Computed values

HSE12s run on Mo6 V1(10-11) surface [#166], 11.2 Å thick finished: work function = 3.94 eV
GGA-PBEsol run on Al1 Au4(101) surface [#87], 11.6 Å thick finished: work function = 4.98 eV
rev-vdW-DF2 run on Ru1 Ta4(110) surface [#87], 10.2 Å thick finished: work function = 4.29 eV
r²SCAN run on Au4 Pt1 Y5(101) surface [#123], 6.9 Å thick finished: work function = 3.38 eV
OFR2 run on Al2 Ir1 Sc1, film with its surfaces parallel to the (001) planes, roughly 14 angstroms thick, using the ordered phase's crystallographic axes, outermost aluminum atoms replaced by gallium finished: work function = 4.25 eV
HSE run on Ni1 Pd3(100) surface [#139], 7.6 Å thick finished: work function = 4.80 eV
DFT-LDA run on SrPdSb [I41md], (100) surface, 4.5 Å film finished: work function = 3.37 eV
GGA-PBEsol run on Cu4 La3 O2 P4(101) surface [#139], 7.9 Å thick finished: work function = 4.26 eV
r²SCAN run on Cu1 Sr1 Zn3(100) surface [#63], 9.0 Å thick finished: work function = 3.55 eV
r²SCAN run on Au1 Bi2 Y1(101) surface [#129], 8.3 Å thick finished: work function = 4.18 eV
WC run on Ca1 La2 Mg1(110) surface [#123], 14.1 Å thick finished: work function = 2.13 eV
HSE run on Sn3Ge4C [P3m1], (11-20) surface, 10.1 Å film finished: work function = 4.66 eV
r²SCAN run on Mo1 Ru3 Si2(110) surface [#123], 8.1 Å thick finished: work function = 4.75 eV
r²SCAN run on Fe1 Ga1 V1(110) surface [#107], 14.1 Å thick finished: work function = 4.73 eV
r²SCAN run on Nb1 P1 Sc1(010) surface [#62], 3.5 Å thick finished: work function = 3.20 eV
HSEsol run on Ag3 In1 Sn2(010) surface [#63], 12.8 Å thick finished: work function = 4.35 eV